Simulation summary

compound & symmetry & system & functional & remark & conduction-band effective mass [m0] \\
\hline
KAg$_2$VO$_4$ & I-42m, No. 121 & - & optB88-vdW & - & 0.96 \\
ordered BTe$_{0.25}$Se$_{0.75}$S & P1, No. 1 & - & r2SCAN+D3(BJ) & - & 1.72 \\
ordered Ba$_3$Mo$_{1.5}$W$_{0.5}$O$_9$ & R3, No. 146 & - & GGA-PBEsol & - & 3.32 \\
CrPO5 & P4/n & - & r²SCAN & - & 2.28 \\
CaSb$_2$O$_4$ & C2/m, No. 12 & - & HISS & - & 0.92 \\
MgTl2SiSe4 & I-42m & - & GGA-PBEsol & - & 0.28 \\
SrCaZrPbO6 & R3 & - & GGA-PBEsol & - & 0.60 \\
Sn4PtS10 & C2/m & - & rev-vdW-DF2 & - & 0.51 \\
K$_2$Li$_2$SnTe$_4$ & Fmm2, No. 42 & - & r²SCAN & - & 0.44 \\
Cu2Al2Se2TeS & P1 & - & PBEsol+D3(BJ) & - & 0.17 \\
Sr$_2$SnI$_6$ & C2/m, No. 12 & two-dimensional crystal, 1-layer & rVV10 & - & 0.50 \\
Mg$_2$GeO$_4$ & Pbam, No. 55 & - & LDA & - & 0.33 \\
Mg3SSe2 & Cc & - & LDA & - & 0.19 \\
ZrTeS4 & C2/m & sheet, 3 layers & MS-B86bl & doubtful & 0.32 \\
CaCdNb$_4$O$_{12}$ & C2/m, No. 12 & - & GGA-PBEsol & - & 1.47 \\
SrAs$_2$Se$_4$ & P1, No. 1 & - & GGA-PBEsol & - & 0.27 \\